First-principles data

When an O atom (bonded to 2 Ga and 1 Zn; to 2 Ga and 2 Zn without the defect; 2.82 Å from the defect) at interstitial H (charge +1; as a hydroxyl; nearest metals Ga at 2.4 Å, Ga at 2.5 Å, Zn at 2.9 Å, Zn at 3.1 Å and Ga at 3.2 Å) in low-density amorphous structure of InGaZnO4 at 5.24 grams per cubic centimetre is calculated with r²SCAN (remark: not checked against measurements; a learned potential made the glass; without the cell's charged background, about 0.2 eV higher per unit of positive charge; with the core hole its sign may differ), the initial-state O 1s binding-energy shift (relative to its element's mean in the defect-free film) is 0.14 eV and the initial-state O 1s binding-energy shift (relative to the same atom without the defect) is -0.21 eV.